Calculated properties

near-interfacial V_O in an amorphous ZrO₂/SiO₂ bilayer, both layers amorphous (at a depth of 2.7 Å in amorphous ZrO₂ from interface 1, 3-fold coordinated by Zr) was studied in HISS (remark: one site in one model; includes a wider rearrangement of the stack; not converged with the cell's size; a lower structure may be missing; the same calculation in HSE06 missed its lab check), where its U_eff = E(q+1) + E(q−1) − 2E(q) at q = +1 equals 0.34 eV.

Within r2SCAN meta-GGA, an interstitial O₂ molecule in amorphous In-Ga-Zn oxide (In:Ga:Zn = 1:1:4) (at a site beside a void where it rests at charge 0 as a triplet O2 molecule, with O bonded to Zn at 2.41 Å, and O bonded to Zn at 2.22 Å) (remark: a learned potential made the glass; not checked against measurements, and a related check on crystals missed; one site in one model) is found to have an effective correlation energy U of 0.73 eV.

a defect of charge +2 consisting of holes self-trapped as a peroxide in a loosely packed amorphous InGaZnO₄ network of density 4.75 g/cm³ (in the few-Å vicinity of a VBM O atom, initially threefold coordinated (Zn 1.87 Å, In 2.08 Å, In 2.10 Å)) was studied in HSE06 (relaxed in HSE06) (remark: a learned potential made the glass; not checked against measurements, and a related check on crystals missed; one site in one model), where its effective correlation energy U equals -0.91 eV.

O_i defect in amorphous In-Ga-Zn oxide, cation ratio In:Ga:Zn = 5:1:3 (at a site where it rests at charge 0 as a peroxide ion, with O bonded to Ga at 2.03 Å, Zn at 2.14 Å, In at 2.37 Å, and O bonded to Zn at 2.13 Å, Zn at 2.21 Å, In at 2.31 Å) was studied in r2SCAN meta-GGA (remark: a learned potential made the glass; not checked against measurements, and a related check on crystals missed; a single hole may be bound too weakly; one site in one model), where its effective correlation energy U equals -0.22 eV.

Within HISS, O interstitial in amorphous In-Ga-O (In:Ga = 3:1) (peroxide site, bond lengths at q = 0: O(1)–Ga 2.07 Å, O(1)–In 2.25 and 2.61 Å, O(2)–In 2.05 and 2.19 Å) (remark: a learned potential made the glass; not checked against measurements, and a related check on crystals missed; a single hole may be bound too weakly; one site in one model) is found to have an effective correlation energy U of 0.01 eV.

interstitial H near the interface of orthorhombic Hf0.5Zr0.5O2(100) on amorphous SiO2 (2.8 Å into the amorphous SiO2 from interface 2, bonded to 1 O at charge +1, bonded to 1 Si + 1 Zr at charge -1) was studied in r2SCAN meta-GGA (remark: one site in one model; its depth differs with its charge; the same calculation in HSE06 missed its lab check), where its U_eff = E(q+1) + E(q−1) − 2E(q) at q = 0 equals -2.67 eV.

O interstitial in amorphous In-Zn-O (In:Zn = 1:3) (at a site where it rests at charge 0 as a peroxide ion, with O bonded to Zn at 2.06 Å, Zn at 2.06 Å, In at 2.40 Å, and O bonded to Zn at 1.96 Å, Zn at 2.16 Å, Zn at 2.24 Å) was studied in HISS (remark: a learned potential made the glass; not checked against measurements, and a related check on crystals missed; a single hole may be bound too weakly; one site in one model; includes a lasting rearrangement of the glass; a lower form of another sort isn't counted), where its effective correlation energy U equals -2.11 eV.

a near-interface Si vacancy in SiO₂/Si₀.₇₅Ge₀.₂₅(001) with the Si₀.₇₅Ge₀.₂₅ strained to match Si (2.0 Å into the Si₀.₇₅Ge₀.₂₅ from interface 2, site bonded to 4 Si) was studied in HSE06 hybrid DFT (remark: one site in one model; the defect moves or rebonds away from this site; includes a wider rearrangement of the stack; not converged with the cell's size; this method missed its lab check), where its U_eff = E(q+1) + E(q−1) − 2E(q) at q = -1 equals -0.14 eV.